First-principles data

According to DFT-r2SCAN, ZrO₂ (polar orthorhombic Pca2₁) doped with Y on 12.5% of the cation sublattice and charge-balanced by vacancies on 3.12% of O sites (coherently strained (001) film, 0% biaxial, disorder represented by one Zr₂₈Y₄O₆₂ quasirandom cell, single ferroelectric domain, 1-axis long, 3-axis parallel to the fluorite-referenced polarization) (remark: not checked against measurements; a more distorted form of the stress-free polar phase is lower) has a clamped-film piezoelectric coefficient d33,f along the film normal of -2.25 pm/V.